First-principles data

Within LDA, ordered K0.5Cs0.5MgAs (P4mm, No. 99) is found to have a volume of 27.2 A^3/atom.

BaMg2AuZn (I4mm) was studied in r2SCAN, where its volume equals 25.5 A^3/atom.